- Li2SOH2 (Pmn2_1): r2SCAN hole mass (harmonic mean over directions) 0.923 m_e, energy of mixing from LiOH and LiSH in the Ama2 structure 28.75 meV/atom
- MgZn5CdSe7 (Cm): rev-vdW-DF2 hole mass (harmonic mean over directions) 0.267 m_e
- Na2LaBiS4 (P2/m): WC hole mass (harmonic mean over directions) 0.567 m_e
- Ag2Cu2TiTe4 (I-42m): r2SCAN hole mass (harmonic mean over directions) 0.561 m_e